Calculated properties

1. a bilayer of BiTeBr (Te-Bi-Br from the bottom) on BiTeBr (Br-Bi-Te from the bottom) sliding from AcB CaB to AcB AbC stacking, sites lettered from the bottom, anions in capitals: DFT (LDA) (remark: not checked against measurements) lattice constant (fixed at the lone layer's) 4.211 Å, change in the electrostatic potential step (vacuum above minus below) 112.3 mV, switchable 2D polarization (half the magnitude of the change in the vertical dipole per area) 0.497 pC/m, sliding barrier 31.73 meV per unit cell, sliding barrier per area 2.067 meV/Å², peak interlayer shear stress 442 MPa
2. 4H-SiC, Al_Si-Cl_C associate, 4H crystal, complex on hexagonal (h) carbon and cubic (k) silicon sites, Q = -1, electron spin 1/2, roughly C1 geometry: hybrid DFT (HSE06) net spin on all the Al atoms 0.00 electrons, net spin on all the C atoms 0.29 electrons, net spin on all the Cl atoms 0.02 electrons, net spin on all the Si atoms 0.69 electrons
3. gallium zinc oxide (amorphous, 1 Ga per 1 Zn), O atom (neighbours Ga at 1.81 Å (which has 4 O), Zn at 1.91 Å (4 O), Zn at 1.93 Å (4 O); 3.2 Å from the defect) at an O vacancy holding one H (charge +1; as H on metal; the missing O was bonded to 2 Ga and 1 Zn; nearest metals Ga at 1.8 Å, Ga at 1.9 Å, Zn at 2.6 Å, Zn at 2.9 Å and Ga at 3.3 Å): DFT (r2SCAN) (remark: such values missed their lab check; a learned potential made the glass) quadrupole coupling C_Q of ¹⁷O 5.22 MHz, field-gradient asymmetry η 0.25
4. alpha-Al2O3 (space group R-3c, rhombohedral), Mg_Al-V_Al associate, lowest-energy configuration for each charge state: DFT (r2SCAN) (remark: the pair may not be bound; not checked against measurements) relaxation volume (charge -3, Fermi level at the valence band top) 10.8 Å³, relaxation volume (charge -3, Fermi level at the conduction band bottom) -13.0 Å³
5. OsAl (space group Pm-3m, cubic), freestanding NW (wire axis ∥ [110], D = 0.99 nm), wire stoichiometry Al12Os12, 24 atoms in the 1D unit cell, temperature 300 K, axial current flow: PBEsol on rescaled r²SCAN geometries (remark: not checked against measurements; partly reconstructed from the ideal cut; very sensitive to the Fermi level) ballistic conductance 1.75 G₀, ballistic conductance per cross-sectional area 0.178 ×10¹⁵ S/m², ratio to the bulk's ballistic conductance per area 0.130, ratio to the bulk's conductivity (at the same constant relaxation time) 0.0331
6. amorphous In-Ga-Zn oxide (In:Ga:Zn = 3:2:1), O atom (bonded to 2 In and 1 Zn; 2.38 Å from the defect) at an O vacancy (charge +2; the missing O was bonded to 1 Ga and 3 Zn; nearest metals Zn at 2.4 Å, Zn at 2.5 Å, Zn at 2.6 Å, Ga at 2.7 Å and In at 3.1 Å): HSE06 on r²SCAN geometries (remark: such values missed their lab check; a learned potential made the glass) quadrupole coupling C_Q of ¹⁷O 5.47 MHz
7. hydroxylated (-111) surface of monoclinic HfO2 with 2.3 terminal OH/nm² and 2.3 bridging OH/nm², band of the umbrella of CH3 bonded to C (2 modes per cell) at the reacting site after the step O-H* + AlEt3 → O-AlEt2* + C2H6, cell area 1.3 nm²: r²SCAN+rVV10 (remark: such values missed their lab check in r2SCAN+rVV10; the product may have lower forms) harmonic wavenumber (intensity-weighted mean) 1375 cm-1
8. amorphous InGaZnO4 (cooled at 3 K/ps), O atom (bonded to 2 In and 1 Zn; 3.49 Å from the defect) at an O vacancy with one H 3.4 Å away (charge -1; as H on metal; the missing O was bonded to 2 Ga and 2 Zn; the metals nearest to the vacant site are Zn at 1.3 Å, Zn at 1.6 Å, Ga at 2.3 Å, In at 2.8 Å and Ga at 3.2 Å): HSE06 on r²SCAN geometries (remark: such values missed their lab check; a learned potential made the glass; it may ionize in a larger cell; metals trap two of the electrons, and in HSE06 such forms are almost never as stable as charge +1) quadrupole coupling C_Q of ¹⁷O 6.60 MHz
9. reaction Ni(dmap)2(g) + 5/3 Al(CH3)3(g) → NiAl(s) + 2/3 AlH2(dmap)(g) + 4/3 CH3N(CH3)CH2C(CH3)O(g) + 5 CH3(g), dmap: 1-dimethylamino-2-propoxide: CCSD(T) with measured sublimation enthalpies and rev-vdW-DF2's formation energy of the solid reaction enthalpy at 298 K 7.42 eV
10. vacancy-compensated Er-doped ZrO2 in the antipolar Pbca structure, 6.25% Er on cation sites, 1.56% V_O on O sites, on a (001) polar-phase template at +2% epitaxial strain, in its own energetically favored orientation, one Zr30Er2O63 quasirandom configuration: r²SCAN+rVV10 mean Bader charge of Er 2.20 e, mean Bader charge of Zr 2.69 e, mean Bader charge of O -1.35 e
11. adsorbate-free In2O3(111) in the bixbyite structure, surface O atom (bonded to 2 In, and to Mo of the adsorbate; 0.3 Å above the adsorbate-free surface's top heavy atom) beside intact adsorbed MoF6, θ = 0.56 nm⁻²: r²SCAN on r²SCAN+rVV10 geometries (remark: partly dissociated, with a bond stretched by over 18%; at best metastable, as a reacted form is lower; a bond of the surface opens) Bader charge of O (ground state) -1.07 e, Bader charge of O (with the core hole, counting its charge) -0.70 e
12. amorphous Ga-Zn oxide (Ga:Zn = 1:5), O atom (bonded to 2 Ga and 1 Zn; 2.99 Å from the defect) at an O vacancy (charge +2; the missing O was bonded to 2 Ga and 1 Zn; nearest metals Zn at 2.3 Å, Ga at 2.9 Å, Ga at 2.9 Å, Zn at 3.0 Å and Zn at 3.2 Å): HSE06 on r²SCAN geometries (remark: such values missed their lab check; a learned potential made the glass; includes a lasting rearrangement of the glass) quadrupole coupling C_Q of ¹⁷O 5.14 MHz
13. MgO (space group Fm-3m, cubic), Al_Mg-B_Mg associate, charge +1, spin 1/2, about Cs symmetry, nucleus: Mg with 6 O at 2.04 to 2.12 Å and 1 B at 2.53 Å, 2.53 Å from the atom with the most spin: DD-PBE0 on HSE06 geometries quadrupole coupling eQVzz/h of ²⁵Mg -1.54 MHz, net spin on the atom (in its Voronoi cell) 0.005 electrons
14. missing oxygen atom with 2 added hydrogen atoms near the GaN(0001)/HfO2 interface, depth 0.8 Å in a-HfO2 from interface 1 with the Ga face (0001) of GaN: HISS (remark: one site in one model; a metastable level in HSE06; the passivant doesn't stay bonded at the defect; includes a wider rearrangement of the stack; the same calculation in HSE06 missed its lab check) transition level above valence band of GaN (+4/+3) 1.84 eV, transition level above valence band of GaN (+3/+2) 1.15 eV, transition level above valence band of GaN (+1/0) 0.68 eV
15. a shorted capacitor of wurtzite Ga0.67Sc0.33N (0001) between Ir(111) electrodes, 8 cation planes thick, ordered alloy with zigzag chains of the rarer cation, fcc Ir strained to fit the film, abrupt single-domain model, planes counted from the interface that the polarization points away from: r²SCAN+rVV10 (remark: not checked against measurements) out-of-plane polar cation-anion offset in cation plane 1 0.58 Å, out-of-plane polar cation-anion offset in cation plane 2 0.59 Å, out-of-plane polar cation-anion offset in cation plane 3 0.59 Å, out-of-plane polar cation-anion offset in cation plane 4 0.59 Å, out-of-plane polar cation-anion offset in cation plane 5 0.59 Å, out-of-plane polar cation-anion offset in cation plane 6 0.59 Å
16. isolated (10-10)-oriented La2O3 film with 4 cation layers, taken from the hexagonal P-3m1 structure, 5 H2O adsorbed per side per 48 Å², (2×1) surface unit cell, indices of the 3.9 × 3.9 × 6.1 Å bulk cell: r²SCAN+rVV10 (remark: not checked against measurements; the bare film is only metastable; sensitive to the arrangement of H) change in ionisation energy from the bare film (from the bulk band edge, mean of both faces) -0.04 eV